Compound & Space group & System & Method & Remark & Energy of substitution [eV] \\
\hline
NbCrPt6 & P4/mmm & Mo substituting for Cr, 1 in 4 & mBEEF & doubtful: it includes the strain energy of another functional's geometry & 1.03 \\
orthorhombic Mo3S6Se2V & Imm2 & arsenic substituting for selenium (As_{Se}), substitution level 1/4 & LDA & doubtful: it includes the strain energy of another functional's geometry & 1.48 \\
Sc2ZrN3 & P-3m1 & Ti substituting for Zr, 1 in 4 & BEEF-vdW & - & 0.38 \\
CdSnZnO3 & P21/m & Li substituting for Zn, 1 in 4 & OFR2 & doubtful: it includes the strain energy of another functional's geometry & -0.30 \\
trigonal Al (aluminum) & P31m & substitutional lead impurity (PbAl) (site 1 of 4), substitution level 1/54 & LDA & doubtful: it includes the strain energy of another functional's geometry & 1.49 \\
hexagonal AlSn3Zr5 & P6_3/mcm & lead substituting for aluminum (PbAl), substitution level 1/4 & AM05 & doubtful: it includes the strain energy of another functional's geometry & 0.82 \\
monoclinic Ba6IrO2 & C2/m & calcium substituting for barium (CaBa) (next to 3 O), substitution level 1/18 & HSE06 & - & 0.05 \\
rhombohedral BaBiO6SbSr & R3 & rubidium substituting for barium (RbBa), substitution level 1/4 & LDA & doubtful: it includes the strain energy of another functional's geometry & 3.64 \\
rhombohedral Ag3AsO4 (silver arsenate) & R3c & sulfur substituting for oxygen (SO) (1-fold site), substitution level 1/16 & r²SCAN+rVV10 & - & 1.08 \\
monoclinic ordered HgS0.2Se0.2Te0.6 & Cm & arsenic substituting for tellurium (AsTe) (site 3 of 3), substitution level 1/9 & HSE06 & doubtful: it includes the strain energy of another functional's geometry & 1.16 \\
α-V2O5 & Pmmn & Cu substituting for V, 1 in 8 & PBEsol & - & 10.15 \\
tetragonal CaGe3Rh & I4mm & zirconium substituting for calcium (ZrCa), substitution level 1/5 & PET-OMAD-S (machine-learned potential) & - & 0.95 \\